monoclinic SnV(PO4)2 [P21/m] by r2SCAN+U shifted to the HSE06 gap -> refractive index at long wavelengths 1.79, electronic permittivity 3.22, refractive index at 589 nm 1.81, birefringence at long wavelengths 0.067, birefringence at 589 nm 0.144, onset of direct absorption at 1 per μm 1.65 eV
rhombohedral PmHBr2 [R3m] by r2SCAN+rVV10 shifted to the HSE06 gap -> refractive index at long wavelengths 2.08, electronic permittivity 4.34, refractive index at 589 nm 2.15, birefringence at long wavelengths 0.090, birefringence at 589 nm 0.107, Abbe number 24
rhombohedral RbAcSe2 [R-3m] by r2SCAN+rVV10 shifted to the HSE06 gap -> refractive index at long wavelengths 2.15, electronic permittivity 4.62, refractive index at 589 nm 2.26, birefringence at long wavelengths 0.095, birefringence at 589 nm 0.122, Abbe number 13
orthorhombic RaCoO2Br [Cmcm] by r2SCAN+U shifted to the HSE06 gap -> refractive index at long wavelengths 1.85, electronic permittivity 3.42, refractive index at 589 nm 1.90, birefringence at long wavelengths 0.240, birefringence at 589 nm 0.279, Abbe number 24